gas-phase ligand exchange between GeCl₂(CH₃)₂ and Al(CH₃)₃ to form GeCl(CH₃)₃ and Al(CH₃)₂Cl by ωB97X-D3(BJ) => ΔS of reaction at 1 bar and 298 K 0.0 J/(mol K), zero-point energy correction to the reaction enthalpy 4.3 kJ/mol
a-Ga-Zn-O (cation ratio Ga:Zn = 2:1), Ga atom (bonded to 4 O at 1.81 to 1.91 Å), defect-free, quenched sample 8 by DFT-r2SCAN (remark: such values missed their lab check; a learned potential made the glass) => quadrupole interaction constant C_Q of the ⁷¹Ga nucleus 18.6 MHz, asymmetry parameter of the nuclear quadrupole interaction 0.42
the reaction Ni(CO)2* → Ni(CO)* + CO* on Al-terminated Ni2Al3(10-11) by RPBE//rev-vdW-DF2 => activation energy (E_a) relative to the adsorbed reactant state 0.83 eV
RuCp adsorbed on Al-terminated RuAl(100) precovered with 7.4 Al per nm², 1.07 nm² cell by rev-vdW-DF2 => adsorbate net charge from Bader charge analysis -2.37 e, work function change upon adsorption, ΔΦ -0.61 eV, top harmonic vibrational frequency of the adsorbed species 3155 cm^-1
surface reaction RuH(PF₃)₄_ads → Ru(PF₃)₄_ads + H_ads on single-crystal Ru(0001) by rev-vdW-DF2 => ν_imag of the transition state (magnitude, slab frozen) 414 cm^-1, E_ZPE(TS) − E_ZPE(IS) -0.02 eV
O vacancy with added F near the interface of SiO₂ on Si₀.₇₅Ge₀.₂₅(001) strained to Si, 5.6 Å into the amorphous SiO2 from interface 1 by DFT-HSE06 (remark: one site in one model; not checked against measurements) => F binding energy at fixed charge state q = 0 (free-atom reference, positive = bound) 4.29 eV, F BE w.r.t. isolated atom (Fermi level at Si₀.₇₅Ge₀.₂₅ VB maximum, positive = bound) 5.06 eV, BE w.r.t. free F atom (positive = bound, midgap E_F in Si₀.₇₅Ge₀.₂₅) 4.61 eV, F binding energy relative to the gas-phase atom (positive when bound, electron chemical potential at the Si₀.₇₅Ge₀.₂₅ CBM) 4.30 eV
molybdenum (space group Im3̄m, #229), periodically ordered alloy containing 1 Cr_Mo per 16 Mo lattice sites, neutral Mo15Cr cell of symmetry Pm-3m, in tension along [100], other stresses relaxed by RPBE => true tensile stress σ at ε = 1% 3.69 GPa, true tensile stress σ at ε = 2.5% 8.74 GPa, true tensile stress σ at ε = 5% 15.9 GPa, true tensile stress σ at ε = 7.5% 21.5 GPa, true tensile stress σ at ε = 10% 25.4 GPa, true tensile stress σ at ε = 11.2% 26.2 GPa
Si(100)-(2×1), with one H on each dimer atom, reaction Si-H* + SiH3(NMe2) → Si-SiH3* + HNMe2 (ligand exchange on a hydrogen-ended surface), 1.18 nm² cell by transition-state theory on r2SCAN+rVV10 (remark: not checked against measurements) => log10 of the first-order rate constant in s⁻¹ for barrier crossing from the adsorbed state at 300 °C 2.8, log10 of the first-order rate constant in s⁻¹ for barrier crossing from the adsorbed state at 400 °C 4.1
non-crystalline SiO₂ with Si-CH₃ groups at 4.1 per nm², recoil ejection of Si from the surface, kick along the outward normal to the Si atom, which has 4 Si-O bonds to the surface and lies 5.60 Å below the highest atom, 1.45 nm² cell at 0 K, one trajectory after a recoil of 28.22 eV by r2SCAN molecular dynamics (remark: a learned potential made the glass) => highest force resisting the escape of Si from the surface 12.28 eV/Å, outward normal displacement of Si at peak force 0.63 angstrom, polar ejection angle θ as the Si clears the surface 16 degrees, lateral kinetic energy of the Si atom as it clears the surface 0.09 eV, E_kin of the slab at the instant the ejected Si clears the surface 4.07 eV, max. displacement in the slab as the Si gets clear 1.78 angstrom
(2×1)-reconstructed Si₀.₅Ge₀.₅(100) surface with every dimer atom capped by a single Cl, one impact of a neutral 15 eV Ar atom, incident along the normal, aimed at a point 0.1 Å from the highest atom, which is Cl, on a line that passes 0.10 Å from Cl 2.0 Å above the top and 0.75 Å from Ge at the top, slab at 0 K, at the moment of the greatest force on the projectile by r2SCAN molecular dynamics (remark: one trajectory, not a mean) => F_net on the projectile 22.8 eV/Å, projectile distance to the closest chlorine atom 1.75 angstrom, depth z of the projectile (z = 0 at the topmost host atom, z > 0 below) -3.56 angstrom, projectile's kinetic energy 3.62 eV
beta-trisilicon tetranitride, substitutional P on the Si site neighboring substitutional Mg on the Si site, charge 0, spin 1/2, about C1 symmetry, nucleus: N with 2 Si at 1.74 Å and 1 Mg at 2.00 Å, with the most spin by r2SCAN on HSE06 geometries => e²Qq/h (¹⁴N) 4.54 MHz, N↑ − N↓ in the atom's Voronoi cell 0.688 electrons
interstitial H near the interface of amorphous La2O3 on amorphous SiO2, 4.2 Å into the amorphous SiO2 from interface 1, bonded to 1 O at charge +1, bonded to 1 Si at charge -1 by DFT-r2SCAN (remark: one site in one model; a metastable level in HSE06; not converged with the cell's size; its depth differs with its charge; the same calculation in HSE06 missed its lab check) => ε(+1/0) − E_VBM, a-La₂O₃ 3.64 eV
substrate-free Hf₀.₅Zr₀.₅O₂ film 6 cation layers thick, cut parallel to the (1̄11) plane of the monoclinic P21/c crystal, Hf and Zr in alternate planes, with 2 H2O taken up on each face, doped with 2 N for O and 1 O vacancy per 44 Å² cell, dopants in the second cation layer at the face with the higher vacuum level before doping by r2SCAN+rVV10 (remark: not checked against measurements; sensitive to the arrangement of H; the k-mesh can miss a band edge) => vacuum level minus VBM at the face whose vacuum level was higher before doping 6.45 eV, I_P at the lower-vacuum-level face (pre-doping) 6.20 eV, χ at the face whose vacuum level was higher before doping 2.97 eV, χ, face with the lower vacuum level pre-doping 2.72 eV, calculated E_g (counting any surface states) 3.48 eV
non-crystalline In–Ga–Zn oxide with [In]:[Ga]:[Zn] = 1:2:1, O atom (bonded to 1 In, 1 Ga and 1 Zn; 2.03 Å from the defect) at interstitial H (charge -1; as a hydroxyl; nearest metals Zn at 2.2 Å, Ga at 2.2 Å, In at 2.7 Å, Zn at 2.8 Å and Ga at 3.1 Å) by HSE06 on r2SCAN geometries (remark: such values missed their lab check; a learned potential made the glass; metals trap two of the electrons, and in HSE06 such forms are almost never as stable as charge +1) => NQCC C_Q for ¹⁷O 4.52 MHz
the reaction cyclo[C(CCH3)CHCHCHCH]* → cyclo[C(CCH2)CHCHCHCH]* + H* on Co/Si-terminated CoSi2(110) by rev-vdW-DF2 (remark: not checked against measurements; the surface itself rearranges) => ΔE of reaction with adsorbates at infinite separation 0.59 eV
aqueous Si(OH)F₂-OSiH₃ + H₃PO₄ reaction (Si–O cleavage, SiO₂ cluster model), no further explicit waters, etchant at 1 mol/L, associative path by ωB97M-V/SMD//B3LYP-D4 (remark: this method missed its lab check; the change with temperature is unreliable) => largest free energy barrier at 80 °C measured from the reactants or any preceding minimum 64.6 kJ/mol, log₁₀(k_TST/s⁻¹) per bond (80 °C, [etchant] = 1 M) 3.3, largest free energy barrier at 160 °C measured from the reactants or any preceding minimum 79.4 kJ/mol, log₁₀(k_TST/s⁻¹) per bond (160 °C, [etchant] = 1 M) 3.4
niobium trialuminide (space group I4/mmm, #139), He interstitial defect, most stable site, He next to 5 Al, He taken from He gas by PBEsol on rescaled r2SCAN geometries (remark: not checked against measurements) => energy of solution ΔE_sol (ZPE not included) 3.60 eV, solution energy including r2SCAN zero-point energy 3.71 eV
bare AlN (101̄0) substrate, surface Al atom (bonded to 3 N, and to O of the adsorbate; level with the adsorbate-free surface's top heavy atom) beside intact adsorbed N2O, coverage 1.08 per nm² by PBEsol ΔSCF on r2SCAN+rVV10 geometries (remark: its lab check passed, but had no case like this) => Al 2p3/2 binding energy shift relative to the substrate peak 0.67 eV
wolfram (space group Im3̄m, #229), random distribution of Ti on the W sublattice, 6.0 per 100 lattice sites by DFT-PBEsol => typical nearest-neighbour Ti–Ti separation 3.21 angstrom, typical interatomic distance from titanium to the closest tungsten atom 2.72 angstrom, typical nearest-neighbour W–W separation 2.71 angstrom
hydroxyl-covered monoclinic HfO₂(001) with a bridging OH density of 7.6 × 10¹⁴ cm⁻², C atom (bonded to H and 2 O) of intact adsorbed HCOOH, coverage 0.95 per nm² by r2SCAN ΔSCF on r2SCAN+rVV10 geometries (remark: not checked against measurements; at best metastable, as a reacted form is lower; less sure, as electrons probably drifted into a level that the hole pulls down) => C 1s BE relative to that of C coordinated to H and 2 O in HCOOH vapor -1.11 eV, final-state part of the C 1s XPS binding-energy shift relative to C bonded to H and 2 O in isolated HCOOH -1.99 eV
bare In₀.₅Ga₀.₅As (110) substrate, N atom (bonded to 2 H and C, and to Ga of the surface) of intact adsorbed aniline, coverage 0.69 per nm² by HSE06 ΔSCF on r2SCAN+rVV10 geometries (remark: its lab check passed, but had no case like this; the alloy is an ordered stand-in) => E_B(N 1s) (adsorbate-free surface E_vac = 0, calibrated to one experimental line) 405.32 eV
gaseous GeMe3(OCH2CF3), name: trimethyl(2,2,2-trifluoroethoxy)germane by G0W0@ωB97X-D3(BJ)//ωB97X-D3(BJ) (remark: not checked against measurements) => E_B of occupied level 16 (numbered from the HOMO, degenerate levels grouped) 20.1 eV, E_B of occupied level 17 (numbered from the HOMO, degenerate levels grouped) 22.1 eV, E_B of occupied level 18 (numbered from the HOMO, degenerate levels grouped) 22.4 eV, E_B of occupied level 19 (numbered from the HOMO, degenerate levels grouped) 23.3 eV, E_B of occupied level 20 (numbered from the HOMO, degenerate levels grouped) 24.6 eV, E_B of occupied level 21 (numbered from the HOMO, degenerate levels grouped) 31.0 eV
O interstitial in amorphous InGaZnO₄, at a site where it rests at charge 0 as a peroxide ion, with O bonded to Ga at 2.00 Å, Zn at 2.28 Å, and O bonded to Ga at 1.93 Å, Zn at 2.14 Å, In at 2.43 Å by HISS (remark: a learned potential made the glass; not checked against measurements, and a related check on crystals missed; a single hole may be bound too weakly; one site in one model) => acceptor level (0/-1) below E_c 1.08 eV, double acceptor level (-1/-2) below E_c 1.61 eV, acceptor level (0/-1) above E_v 2.18 eV, double acceptor level (-1/-2) above E_v 1.65 eV
MoF6 adsorbed on bare GaAs(110), coverage 0.74 per nm², intact by ωB97M-V//r2SCAN+rVV10 (remark: the same calculation in r2SCAN+rVV10 missed its lab check) => binding energy to the surface (negative if bound) -0.77 eV